TaMoCo4 (F-43m), Nb substituting for Ta, 1 in 4
functional: GGA-PBEsol
DOS within ~0.4 eV of EF: 1.630 states/eV per atom

Ti2NbHfO8 (P422)
functional: AM05
remark: doubtful
DOS within ~0.4 eV of EF: 0.318 states/eV per atom
spin polarization ratio near the Fermi energy: 56.66 %

TaSi3C4 (P3m1)
functional: TPSS
DOS within ~0.4 eV of EF: 0.277 states/eV per atom

ScNi2 (Fd-3m), Ti substituting for Sc, 1 in 8
functional: GGA-PBE
DOS within ~0.4 eV of EF: 0.902 states/eV per atom

NbTa3C4 (P-6m2), neutral niobium vacancy, 32 atoms per supercell
functional: GGA-PBE
DOS within ~0.4 eV of EF: 0.313 states/eV per atom

LuTiB4 (Immm)
functional: TPSS
DOS within ~0.4 eV of EF: 0.224 states/eV per atom

MoNbTa2Ti4C8 (Pm)
functional: WC
DOS within ~0.4 eV of EF: 0.329 states/eV per atom

Si5C2Ge3 (Cm), neutral Ge vacancy (site 2 of 3), 30-atom cell
functional: GGA-PBEsol
DOS within ~0.4 eV of EF: 0.192 states/eV per atom

Cr6Cu2CN (Fm-3m)
functional: r2SCAN meta-GGA
remark: doubtful: the average over energy may be far from the value at the Fermi level itself, and can even change the other way
DOS within ~0.4 eV of EF: 1.156 states/eV per atom

Pd2LaSb2 (P4/nmm), germanium substituting for antimony (5-fold site), Ge doping level: 6.25%
functional: r2SCAN meta-GGA
DOS within ~0.4 eV of EF: 0.393 states/eV per atom

dirhodium phosphide (Fm-3m), neutral rhodium antisite on the phosphorus site, 24 atoms per supercell
functional: GGA-PBE
DOS within ~0.4 eV of EF: 0.565 states/eV per atom

Pb2Rh3Se2 (R-3m), neutral rhodium antisite on the lead site (6-fold site), 28 atoms per supercell
functional: LAK
DOS within ~0.4 eV of EF: 0.442 states/eV per atom

cubic rhenium trioxide, tantalum substituting for rhenium, Ta doping level: 25%
functional: r2SCAN meta-GGA
DOS within ~0.4 eV of EF: 0.196 states/eV per atom

AgMg (R-3m), neutral silver vacancy, 32 atoms per supercell
functional: GGA-PBEsol
DOS within ~0.4 eV of EF: 0.332 states/eV per atom

PtSTe (P3m1), antimony substituting for tellurium, substitution level 1/9
functional: GGA-PBEsol
DOS within ~0.4 eV of EF: 0.262 states/eV per atom

Pd2Ge (P31m)
functional: r2SCAN meta-GGA
DOS within ~0.4 eV of EF: 0.228 states/eV per atom